{"compound": "LuPt3Ge", "space_group": "P4mm", "method": "HSE12s", "D(E) averaged from about 0.2 eV below to about 0.2 eV above E_F [states/eV per atom]": 0.314}
{"compound": "Pt3SSe2Te3", "space_group": "P3m1", "method": "LAK", "D(E) averaged from about 0.2 eV below to about 0.2 eV above E_F [states/eV per atom]": 0.241}
{"compound": "Ti2Ru6C", "space_group": "Fm-3m", "method": "LAK", "D(E) averaged from about 0.2 eV below to about 0.2 eV above E_F [states/eV per atom]": 0.762}
{"compound": "Hf6CuGa2", "space_group": "P-62m", "system": "at 8 GPa", "method": "vdW-DF2", "D(E) averaged from about 0.2 eV below to about 0.2 eV above E_F [states/eV per atom]": 0.943}
{"compound": "HfWSi", "space_group": "P-62m", "method": "r2SCAN", "D(E) averaged from about 0.2 eV below to about 0.2 eV above E_F [states/eV per atom]": 0.910}
{"compound": "AlB4NP4", "space_group": "R3m", "system": "at a pressure of 10 GPa", "method": "r2SCAN", "D(E) averaged from about 0.2 eV below to about 0.2 eV above E_F [states/eV per atom]": 0.166}
{"compound": "B20 CrSi", "system": "under uniaxial strain of -4.5% in the [110] direction", "method": "r2SCAN", "D(E) averaged from about 0.2 eV below to about 0.2 eV above E_F [states/eV per atom]": 0.979, "strain energy [meV atom⁻¹]": 27.72, "axial stress under uniaxial loading (tensile positive) [GPa]": -16.50}
{"compound": "FePt3", "space_group": "R-3m", "method": "optB88-vdW", "D(E) averaged from about 0.2 eV below to about 0.2 eV above E_F [states/eV per atom]": 1.037, "mean Fermi velocity ⟨v_F⟩ [10⁵ m/s]": 4.211, "spin polarization near the Fermi level [%]": -1.25, "highest spin magnetic moment among all atomic sites [μB]": 2.889, "experimental value": "FePt3 (Cu3Au type, Pm-3m): ordered moment 3.3 μB (for Fe, atomically ordered, neutron diffraction)"}
{"compound": "Rh4CuAl3", "space_group": "Pmmm", "system": "at a pressure of 3 GPa", "method": "PBEsol", "D(E) averaged from about 0.2 eV below to about 0.2 eV above E_F [states/eV per atom]": 0.417}
{"compound": "IrGe", "space_group": "P63mc", "method": "SCAN", "D(E) averaged from about 0.2 eV below to about 0.2 eV above E_F [states/eV per atom]": 0.527, "mean Fermi velocity ⟨v_F⟩ [10⁵ m/s]": 5.773}
{"compound": "WRu3CoSi5", "space_group": "P4mm", "method": "HSE06", "D(E) averaged from about 0.2 eV below to about 0.2 eV above E_F [states/eV per atom]": 0.380}
{"compound": "Mn2CuGaN", "space_group": "P4/mmm", "method": "PBEsol", "remark": "not the ground state", "D(E) averaged from about 0.2 eV below to about 0.2 eV above E_F [states/eV per atom]": 0.553, "spin polarization near the Fermi level [%]": -17.80, "highest spin magnetic moment among all atomic sites [μB]": 1.747}